First-principles data

* amorphous InGaZnO4 quenched at 3 K/ps, Zn atom (bonded to 4 O; 2.88 Å from the defect) at an O vacancy holding one H (charge +1; as H on metal; the missing O was bonded to 2 In, 1 Ga and 1 Zn; nearest metals Ga at 1.6 Å, Zn at 2.0 Å, In at 2.2 Å, In at 2.6 Å and Zn at 3.3 Å): r2SCAN meta-GGA (remark: not checked against measurements; a learned potential made the glass; without the cell's charged background, about 0.2 eV higher per unit of positive charge; with the core hole its sign may differ) Zn 1s binding energy shift in the initial-state approximation, relative to the Zn mean in the pristine film -0.01 eV, initial-state ΔBE(Zn 1s) vs. the same atom without the defect 0.17 eV
* gas-phase reaction [CuMe]2 → 2 CuMe: PBE0-D3(BJ) (remark: not checked against measurements) dissociation enthalpy at 298 K 106.5 kJ mol⁻¹, entropy of reaction, ΔS_rxn (T = 298 K, P = 1 bar) 118 J/(mol K)
* orthorhombic C2 Co1 Lu1 (space group Amm2, no. 38), r²SCAN geometry, a < b < c setting: r2SCAN + Boltzmann transport with a constant mean free path (remark: this method missed its lab check; a component's sign depends on the scattering that is assumed; the bands' parts of the mean Hall coefficient nearly cancel, so unequal scattering could change even its sign; so anisotropic that a polycrystal's value can lie far from the mean) normal Hall coefficient at 295 K (low field along a, negative for n-type conduction) 7.85 ×10⁻¹⁰ m³/C, ordinary Hall coefficient R_0 at 295 K in a weak field parallel to b (negative for electron-like carriers) 1.48 ×10⁻¹⁰ m³/C, weak-field ordinary Hall constant at 295 K for a c-axis field (positive if hole-like) -6.35 ×10⁻¹⁰ m³/C, direction-averaged ordinary low-field Hall coefficient R_H at 295 K (negative for electrons) 0.992 ×10⁻¹⁰ m³/C
* O vacancy in a TiN(001)/amorphous ZrO2/TiN(001) stack, amorphous ZrO2 region, 4.1 Å away from the last atomic plane of the electrode at interface 1, bonded to 4×Zr, 8.6×10¹³ cm⁻²: r2SCAN meta-GGA (remark: one site in one model; includes another atom's leaving its site; the defect moves or rebonds away from this site) number of electrons the electrode gains from the defect, from Bader analysis 0.89, smallest Zr-Zr separation across the vacancy 3.50 angstrom
* zinc-blende GeSi (space group F-43m, no. 216), lead on the silicon site, ordered cell, neutral defect: HSE06 (partly with r2SCAN force constants) + T-matrix (remark: not checked against measurements; the real, disordered material conducts heat much less well) resonance frequency for phonon scattering 1.7 THz
* indium arsenide (InAs), molybdenum on the indium site, chemical potentials referenced to the elemental phases: rev-vdW-DF2 with HSE06 band edges (remark: not checked against measurements) formation energy with the Fermi level at midgap 1.91 eV, q minimizing the formation energy E_f(q) at E_F = E_g/2 above the VBM 1 e
* a bilayer of H-WSTe (Te-W-S from the bottom) on MoSe2 in AbA CaC stacking, sites lettered from the bottom, anions in capitals, strained to a common lattice: HSE06 on r2SCAN+rVV10 geometries (remark: not checked against measurements) valence band edge E_v at the zone centre relative to the vacuum above the top surface -6.160 eV, wavefunction weight on layer 1 from the bottom at the valence band edge E_v 2 %, wavefunction weight on layer 2 from the bottom at the valence band edge E_v 98 %, energy of the conduction band bottom at K with the top-side vacuum level set to zero -5.297 eV, CBM weight on layer 1 from the bottom 100 %, CBM weight on layer 2 from the bottom 0.00 %
* dissociation of adsorbed CHCCH into adsorbed CHCC and H on Mo/Si-terminated tetragonal MoSi2(110): harmonic transition-state theory on RPBE//rev-vdW-DF2 (remark: a much lower path may exist) log10 k_fwd (s⁻¹) at 200 °C -2.2, log10 k_fwd (s⁻¹) at 300 °C 0.7, log10 k_fwd (s⁻¹) at 400 °C 2.8, log10 of the site-normalized backward rate constant in s⁻¹ at unit coverages, 300 °C 6.7
* AlO_ads → Al_ads + O_ads on the (111) surface of molybdenum: RPBE//rev-vdW-DF2 (remark: the barrier may be too low, as DFT didn't follow the whole path) activation energy from the adsorbed reactant 0.49 eV
* Hf(HBr)(NH)Br on the mixed hafnium/nitrogen-terminated HfN (100) surface: rev-vdW-DF2 (remark: this method missed its lab check; the program warned about an electronic state) ΔE_f [Hf(s), HBr(g), NH3(g), H2(g) reference] -3.72 eV
* clean In2O3(111) surface of the bixbyite phase, reaction In(tfac)2* + Htfac(g) → In(tfac)3* + H* (on O) (tfac = trifluoroacetylacetonate) at a top In atom (originally bonded to 5 O), cell area 1.78 nm²: HSE06-D3(BJ)//r2SCAN+rVV10 (remark: not checked against measurements; a state may be metastable; crowded by its periodic images) reaction energy of the ligand's uptake -1.24 eV
* SiH3(NiPr2) adsorbed on Si(100)-(2×1) with one NH2 and one H per dimer, all NH2 on the same side of the row, adsorbed without dissociation, 0.85/nm²: r2SCAN+rVV10 shortest adsorbate-surface Si(ads)···H(surf) contact (non-bonded) 2.75 angstrom, largest Δd(Si-H) on adsorption -0.013 angstrom